At the DD-PBE0 on HSE06 geometries level, mercury incorporated on the aluminum sublattice (Hg<sub>Al</sub>) in corundum (aluminium oxide) (charge +2, spin 1/2, about C1 symmetry, nucleus: O with 4 Al at 1.86 to 1.98 Å, 2.53 Å from the atom with the most spin) shows an isotropic ¹⁷O hyperfine constant A<sub>iso</sub> of -7.72 MHz, a ¹⁷O anisotropic hfi parameter (A∥ − a)/2 of -7.29 MHz, a C<sub>Q</sub>(¹⁷O) of 2.03 MHz and a net spin within the atom's Voronoi cell of 0.040 electrons.
At the LAK on r2SCAN geometries level, a Ga atom (bonded to 4 O at 1.80 to 1.88 Å) in amorphous In-Ga-Zn oxide (In:Ga:Zn = 1:3:6) (defect-free, quenched sample 7) (remark: such values missed their lab check; a learned potential made the glass) shows a ⁷¹Ga QCC (C_Q) of -14.5 MHz.
At the harmonic transition-state theory on r2SCAN+rVV10//rev-vdW-DF2 level, adsorbed SiH<sub>3</sub>N(CH<sub>3</sub>)<sub>2</sub> → adsorbed SiH<sub>2</sub>N(CH<sub>3</sub>)<sub>2</sub> + adsorbed H on Ni/Si-terminated NiSi(111) bearing 1.9 Me-amd ligands per nm² (1.54 nm² cell, Me-amd: N,N'-dimethylacetamidinate) (remark: the same calculation in rev-vdW-DF2 missed its lab check on clean surfaces' barriers; the layer rearranges into a higher form than its reference, and a lower one may exist; the search may have missed a lower arrangement of the layer; may be too fast, as any rise to the separated fragments isn't counted) shows a log10(s<sub>r</sub>) at 300 °C, with s<sub>r</sub> the reactive sticking coefficient without blocking by the layer of 0.0.
At the RPBE at r2SCAN's lattice level, the beryllium–iron complex (Be<sub>i</sub>–Fe<sub>Ga</sub>) in wurtzite gallium(III) nitride (#186) (charge +2, Cs symmetry) shows an average distance between the defect Be atom and 3 neighboring N atoms of 1.680 Å.
At the r2SCAN level, a Zn atom (with a share of the trapped electrons; neighbours O at 1.92 and 1.95 Å; nearest metal Zn at 2.48 Å; 1.55 Å from the defect) at an O vacancy (charge 0; the missing O was bonded to 4 Zn; nearest metals Zn at 1.5 Å, Zn at 1.5 Å, Zn at 1.9 Å, Zn at 2.4 Å and Zn at 3.4 Å) in amorphous gallium zinc oxide with an atomic Ga:Zn ratio of 1:5 (remark: not checked against measurements; a learned potential made the glass; with the core hole its sign may differ) shows a ΔE<sub>B</sub>(Zn 1s, initial state) with respect to the pristine-film Zn average of 1.24 eV and a Zn 1s binding energy shift in the initial-state approximation, relative to the same atom without the defect of 0.58 eV.
According to optB86b-vdW on r2SCAN geometries, vacancy-mediated migration of silver in trigonal Ni<sub>2</sub>Al<sub>3</sub> (#164) (on Al's site, paired with a vacancy of Al) (remark: the same calculation in r2SCAN missed its lab check; an upper bound) has an E<sub>a</sub> for diffusion at constant c<sub>v</sub> of 0.62 eV.
At the r2SCAN level, an H atom (neighbours Zn at 1.66 Å (which has 3 O), In at 1.82 Å (4 O); nearest O at 2.37 and 2.72 Å) at an O vacancy with one H 3.4 Å away (charge -1; as H on metal; the missing O was bonded to 3 In and 1 Zn; the metals nearest to the vacant site are Ga at 1.6 Å, In at 1.7 Å, In at 2.4 Å, Zn at 3.0 Å and In at 3.6 Å) in amorphous multicomponent oxide with In, Ga and Zn cations in a mole ratio of 2:1:1 (remark: such values missed their lab check, which had only other elements; a learned potential made the glass; metals trap two of the electrons, and in HSE06 such forms are almost never as stable as charge +1) shows a ²H QCC (C_Q) of 0.063 MHz and an EFG asymmetry parameter η of 0.44.
According to r2SCAN, an added Rh atom in a-La<sub>2</sub>Si<sub>2</sub>O<sub>7</sub> (charge +2, Fermi level at mid-gap, mean over cells' lowest sites) (remark: not checked against measurements; a learned potential made the glass; the glass settled further in some cells) has a solution energy referenced to bulk Rh of 2.55 eV and an insertion energy relative to an isolated Rh atom of -2.86 eV.
According to r2SCAN, an O atom (bonded to 3 Ga; 2.90 Å from the defect) at an O vacancy (charge +2; the missing O was bonded to 2 Ga and 1 Zn; nearest metals Zn at 2.0 Å, Ga at 2.2 Å, Ga at 2.9 Å, Zn at 3.3 Å and Ga at 3.5 Å) in amorphous gallium zinc oxide with an atomic Ga:Zn ratio of 1:1 (remark: such values missed their lab check; a learned potential made the glass) has a ¹⁷O quadrupolar coupling constant C_Q of 6.26 MHz and an EFG asymmetry parameter η of 0.43.
According to PBEsol, a single Zn adatom on α-cristobalite SiO2(101) with 4.9 single silanols per nm² (unreacted with the surface) (remark: the same calculation in r2SCAN+rVV10 missed its lab check) has an atomic binding energy to the surface, referenced to the atom in vacuum (positive if bound) of 0.07 eV.
At the harmonic transition-state theory on optB88-vdW//rev-vdW-DF2 level, CH<sub>2</sub>CHC* → CHCHC* + H* on Rh(100) (remark: the same calculation in rev-vdW-DF2 missed its lab check on barriers) shows a log10 k<sub>fwd</sub> (s⁻¹) at 200 °C of 5.8, a log10 k<sub>fwd</sub> (s⁻¹) at 300 °C of 7.0, a log10 k<sub>fwd</sub> (s⁻¹) at 400 °C of 7.9 and a log10(k<sub>rev</sub>/s⁻¹) at 300 °C, per site at unit coverages of 7.6.
At the r2SCAN level, V_O–N complex near the a-HfO<sub>2</sub>/a-In<sub>3</sub>GaZn<sub>2</sub>O<sub>8</sub> interface (0.1 Å into the amorphous HfO2 from interface 1) (remark: one site in one model; shallow levels aren't counted; includes a wider rearrangement of the stack; a more oxidized form may be more stable) shows a stable charge state at the VBM of amorphous In<sub>3</sub>GaZn<sub>2</sub>O<sub>8</sub> of 5 e.
At the r2SCAN with HSE06 band edges level, a nitrogen interstitial (N<sub>i</sub>) in C-type lanthanum(III) oxide (with the pure elements as reservoirs) (remark: a lower state may be missing; not checked against measurements) shows an energy of defect formation with the Fermi level at the gap centre of 3.22 eV and a defect charge state q (E<sub>F</sub> at midgap) of 0.00 e.
According to r2SCAN+rVV10, an unsupported (101) nanosheet comprising 6 cationic layers of t-ZrO<sub>2</sub> (P42/nmc) (indexed on a 3.6 × 3.6 × 5.2 Å cell, with 2 H2O taken up on each face, doped with 2 N for O and 1 O vacancy per 45 Å² cell, dopants in the middle layers) (remark: not checked against measurements; sensitive to the arrangement of H; the k-mesh can miss a band edge) has an ionization potential (IP) at the face with the higher vacuum level of 6.42 eV, a surface ionization potential on the side where the vacuum level lies lower of 6.25 eV, an E<sub>EA</sub> on the high-vacuum-level side of the film of 2.33 eV, an E<sub>vac</sub> − E<sub>CBM</sub> on the side where the vacuum level is lower of 2.16 eV and a computed energy band gap (counting any surface states) of 4.1 eV.
At the HSE06-D3(BJ)//r2SCAN+rVV10 level, the reaction Ga(C2H5)3(g) → Ga(C2H5)2* + C2H5* (dissociative adsorption) at two atoms of one trimer (bare As and bare As) on (111)B-oriented InAs with a clean 2×2 surface (1.92 nm² cell) (remark: not checked against measurements; other bonds change too) shows an energy of the product relative to the separated reactants of -0.42 eV.
At the ωB97M-V/SMD//B3LYP-D4 level, the second intermediate in the aqueous cleavage of the Si-N bond of Si(NH2)F2-N(SiH3)2 (a cluster model of silicon nitride) by HF with HCl (3 further explicit waters, etchant at 1 mol/L, its parts already together, associative path; at this point: adduct) shows a Wiberg bond index of the Si–N bond to the leaving group of 0.65, an intrinsic atomic orbital (IAO) charge on the Si center of 1.89 e, a leaving N atom charge (IAO) of -1.33 e and a Si-O Wiberg bond order (new bond) of 0.37.